Calculated properties

At the PBE+D3(BJ) level, orthorhombic SnSe<sub>2</sub> (tin diselenide) (Ibam) (+1.5% strain along [100], no Poisson relaxation) shows an E(ε) − E(0) of 0.317 meV atom⁻¹ and a uniaxial stress (+ tensile, − compressive) of 0.240 GPa. According to PET-MAD-S 1.6 (machine-learned potential), trigonal ordered HgS<sub>0.5</sub>Se<sub>0.5</sub> (P3m1) (-3.6% (0001) biaxial strain) has an E(ε) − E(0) of 17.77 meV atom⁻¹ and a mean in-plane normal stress in the tension-positive convention of -2.857 GPa. According to WC, K2S3 (Cmc21) (-3% biaxial strain in the (001) plane) has an E(ε) − E(0) of 6.542 meV atom⁻¹ and a mean in-plane normal stress in the tension-positive convention of -1.347 GPa. According to MACE-MPA-0 (machine-learned potential), rhombohedral BiAlO<sub>3</sub> (R3m) (-1.2% (0001) biaxial strain) has an E(ε) − E(0) of 3.800 meV atom⁻¹ and a mean in-plane normal stress in the tension-positive convention of -4.437 GPa. At the PET-OMAD-S (machine-learned potential) level, a 2D sheet of Bi<sub>3</sub>Sb<sub>3</sub>Se<sub>2</sub>STe<sub>6</sub> (uniaxially strained in-plane by +4.5%, normal to a shortest lattice vector, remaining dimensions unchanged) shows an E(ε) − E(0) of 8.014 meV atom⁻¹ and a uniaxial stress (tension positive) of 1.821 N/m. At the MACE-MPA-0 (machine-learned potential) level, rhombohedral ordered Hf<sub>0.4</sub>Ti<sub>0.6</sub>N (R-3m) (-1.5% uniaxial deformation along [0001]) shows an E(ε) − E(0) of 2.523 meV atom⁻¹ and a uniaxial stress (+ tensile, − compressive) of -5.167 GPa. At the PET-OMAD-S (machine-learned potential) level, cubic K<sub>2</sub>AgGaCl<sub>6</sub> (Fm-3m) (-0.5% (111) biaxial strain) shows an E(ε) − E(0) of 0.164 meV atom⁻¹ and a mean in-plane normal stress in the tension-positive convention of -0.211 GPa. According to DFT-LDA, tetragonal ordered PbZr<sub>0.5</sub>Ti<sub>0.5</sub>O<sub>3</sub> (P4mm) ((001) biaxial strain, ε<sub>∥</sub> = +2.4%, ε<sub>⊥</sub> = 0) has an E(ε) − E(0) of 15.21 meV atom⁻¹ and a mean in-plane normal stress in the tension-positive convention of 7.519 GPa. According to DFT-LDA, ferroelectric sodium nitrite (-2.4% (100) biaxial strain) has an E(ε) − E(0) of 3.778 meV atom⁻¹ and a mean in-plane normal stress in the tension-positive convention of -2.026 GPa. At the PET-OMat-S (machine-learned potential) level, tetragonal Ta<sub>2</sub>W<sub>2</sub>Mo (I4mm) (+3% (001) biaxial strain) shows an E(ε) − E(0) of 35.01 meV atom⁻¹ and a mean in-plane normal stress in the tension-positive convention of 10.90 GPa. According to PET-OMat-S (machine-learned potential), orthorhombic calcium hafnate (Pnma) (+1.5% (100) biaxial strain) has an E(ε) − E(0) of 5.222 meV atom⁻¹ and a mean in-plane normal stress in the tension-positive convention of 4.203 GPa. According to PBE+D3(BJ), cubic C (carbon) (Fd-3m) (+1% (001) biaxial strain) has an E(ε) − E(0) of 3.942 meV atom⁻¹ and a mean in-plane normal stress in the tension-positive convention of 11.23 GPa. According to DFT (PBEsol), β-tin nitride (+2% uniaxial deformation along [0001]) has an E(ε) − E(0) of 4.225 meV atom⁻¹ and a uniaxial stress (+ tensile, − compressive) of 4.134 GPa. According to PET-OMAD-S (machine-learned potential), monoclinic ordered IrPtGe<sub>0.5</sub>Si<sub>1.5</sub> (Pm) (+2% uniaxial deformation along [100]) has an E(ε) − E(0) of 4.569 meV atom⁻¹ and a uniaxial stress (+ tensile, − compressive) of 4.694 GPa. According to r2SCAN meta-GGA, monoclinic Mg<sub>4</sub>ZnCdO<sub>6</sub> (Pm) (+0.5% (001) biaxial strain) has an E(ε) − E(0) of 0.510 meV atom⁻¹ and a mean in-plane normal stress in the tension-positive convention of 1.682 GPa. At the PET-OMat-S (machine-learned potential) level, monoclinic ordered W<sub>0.5</sub>Mo<sub>0.5</sub>GeSi (Cm) ((001) biaxial strain, ε<sub>∥</sub> = +2%, ε<sub>⊥</sub> = 0) shows an E(ε) − E(0) of 16.09 meV atom⁻¹ and a mean in-plane normal stress in the tension-positive convention of 8.420 GPa. At the PET-MAD-S 1.6+D3(BJ) (machine-learned potential) level, BaCaTi2O6 (P4/mmm) (+1.5% biaxial strain in the (001) plane) shows an E(ε) − E(0) of 6.115 meV atom⁻¹ and a mean in-plane normal stress in the tension-positive convention of 5.312 GPa. According to DFT (PBE), hexagonal TiSiC<sub>2</sub> (P6<sub>3</sub>mc) (+3% (0001) biaxial strain) has an E(ε) − E(0) of 20.36 meV atom⁻¹ and a mean in-plane normal stress in the tension-positive convention of 9.028 GPa. According to DFT (PBEsol), InAlPAs (Pmm2) (-4.5% biaxial strain in the (001) plane) has an E(ε) − E(0) of 32.24 meV atom⁻¹ and a mean in-plane normal stress in the tension-positive convention of -5.024 GPa. According to PET-OMAD-S+D3(BJ) (machine-learned potential), monoclinic ordered Mg<sub>0.5</sub>Zn<sub>0.5</sub>SiN<sub>2</sub> (P2<sub>1</sub>) (+1.6% strain along [100], no Poisson relaxation) has an E(ε) − E(0) of 2.784 meV atom⁻¹ and a uniaxial stress (+ tensile, − compressive) of 5.350 GPa. According to MACE-MPA-0 (machine-learned potential), tetragonal InVO<sub>4</sub> (indium vanadate) (I4<sub>1</sub>/a) (-1.5% uniaxial deformation along [110]) has an E(ε) − E(0) of 0.405 meV atom⁻¹ and a uniaxial stress (+ tensile, − compressive) of -0.776 GPa. According to DFT (PBEsol), tetragonal ordered Ba<sub>0.5</sub>Sr<sub>0.5</sub>MoO<sub>3</sub> (P4/mmm) (-3.6% (001) biaxial strain) (remark: doubtful) has an E(ε) − E(0) of 53.94 meV atom⁻¹. At the WC level, monoclinic ordered Sn<sub>0.375</sub>Si<sub>0.125</sub>Ge<sub>0.5</sub> (Cm) ((001) biaxial strain, ε<sub>∥</sub> = +1%, ε<sub>⊥</sub> = 0) shows an E(ε) − E(0) of 2.164 meV atom⁻¹ and a mean in-plane normal stress in the tension-positive convention of 1.224 GPa. According to WC, rhombohedral ordered In<sub>0.5</sub>GaAl<sub>0.5</sub>O<sub>3</sub> (R3) (-1.5% (0001) biaxial strain) has an E(ε) − E(0) of 6.577 meV atom⁻¹ and a mean in-plane normal stress in the tension-positive convention of -6.981 GPa. At the MACE-MPA-0+D3(BJ) (machine-learned potential) level, hexagonal ordered Cd<sub>0.5</sub>Zn<sub>0.5</sub>S (P6<sub>3</sub>mc) (-1% (10-10) biaxial strain) shows an E(ε) − E(0) of 1.430 meV atom⁻¹ and a mean in-plane normal stress in the tension-positive convention of -1.030 GPa. According to revPBE, trigonal BeZnSe<sub>2</sub> (P3m1) (sheared by +1.5% between the [0001] and [11-20] axes) has an E(ε) − E(0) of 0.442 meV atom⁻¹ and a τ<sub>shear</sub> of 0.406 GPa. At the SevenNet-l3i5 (machine-learned potential) level, monoclinic PdNiGeSi (Pm) (sheared by +3.6% between the [100] and [010] axes) shows an E(ε) − E(0) of 2.631 meV atom⁻¹ and a τ<sub>shear</sub> of 1.632 GPa. At the DFT-LDA level, trigonal MgZn<sub>5</sub>Se<sub>6</sub> (P3m1) (-0.8% (10-10) biaxial strain) shows an E(ε) − E(0) of 1.126 meV atom⁻¹ and a mean in-plane normal stress in the tension-positive convention of -0.927 GPa. According to PET-MAD-S 1.6 (machine-learned potential), Ag2CuAl2 (Immm) (-1% biaxial strain in the (001) plane) has an E(ε) − E(0) of 1.455 meV atom⁻¹ and a mean in-plane normal stress in the tension-positive convention of -1.501 GPa. According to MACE-MPA-0 (machine-learned potential), tetragonal BaPbSn<sub>2</sub>O<sub>6</sub> (P4/mmm) (-1.6% uniaxial deformation along [110]) has an E(ε) − E(0) of 2.372 meV atom⁻¹ and a uniaxial stress (+ tensile, − compressive) of -3.337 GPa. According to MACE-MPA-0 (machine-learned potential), a 2D sheet of ordered WSe<sub>1.5</sub>Te<sub>0.5</sub> (+0.8% equibiaxial in-plane strain) has an E(ε) − E(0) of 1.856 meV atom⁻¹ and a mean in-plane stress (σ<sub>xx</sub> + σ<sub>yy</sub>)/2 (negative in compression) of 1.107 N/m. According to DFT (PBEsol), gamma-copper(I) bromide (F-43m) (+1.6% strain along [110], no Poisson relaxation) has an E(ε) − E(0) of 1.116 meV atom⁻¹ and a uniaxial stress (+ tensile, − compressive) of 1.178 GPa.